Simulation summary

- Ti4Sn [Imma]: r2SCAN meta-GGA volume 17.9 Å³ per atom